Computed values

Task: estimate the PET-OMAD-S (machine-learned potential) result for a 2D form of HfSeTe.
Answer: average two-dimensional elastic modulus E2D 49.94 N/m

Task: estimate the DFT-PBE result for a 2D form of WSSe.
Answer: average two-dimensional elastic modulus E2D 129.6 N/m

Q: What does DFT (LDA) give for a 2D form of dithallium oxide?
A: The average two-dimensional elastic modulus E2D is 33.36 N/m.

Task: estimate the DFT (LDA) result for a 2D form of zinc monoxide.
Answer: average two-dimensional elastic modulus E2D 60.14 N/m

Q: What does DFT-PBE give for a 2D form of germanium(II) sulfide?
A: The average two-dimensional elastic modulus E2D is 37.18 N/m.

Q: What does PET-MAD-S 1.6 (machine-learned potential) give for a sheet of SnS2?
A: The average two-dimensional elastic modulus E2D is 67.85 N/m.

Q: What does MACE-MPA-0+D3(BJ) (machine-learned potential) give for a sheet of InGaTe2?
A: The average two-dimensional elastic modulus E2D is 45.02 N/m.

Q: What does SevenNet-0 (machine-learned potential) give for a 2D form of bismuth sulphide?
A: The average two-dimensional elastic modulus E2D is 46.21 N/m.